First-principles data

Q: What does r2SCAN + harmonic transition-state theory give for He migration by the interstitial mechanism in WN (Pm-3m) (remark: not checked against measurements; one saddle of the network is mostly a move of host atoms, with an assumed prefactor; a lower path may have been missed)?
A: The log10 of the diffusivity in m²/s (100 °C) is -75.6, the log10 of the diffusivity in m²/s (400 °C) is -44.4, the log10 of the diffusivity in m²/s (800 °C) is -29.9, the activation energy of diffusion (Arrhenius slope at 400 °C) is 5.19 eV and the log10 of the diffusion prefactor D0 in m²/s (400 °C) is -5.5.

Q: What does optB88-vdW//rev-vdW-DF2 give for TaCl5 adsorbed on the Si-terminated TaSi2(10-12) surface pre-covered by 7.9 Cl nm⁻² (1.53 nm² surface supercell) (remark: the same calculation in rev-vdW-DF2 missed its lab check on clean surfaces; the surface itself rearranges; the layer rearranges into a lower form than its reference; may include a further rebuilding of the surface; the clean surface was searched harder than the layer; it binds differently on the clean surface)?
A: The change in adsorption energy from the clean surface (positive if weaker) is 1.07 eV.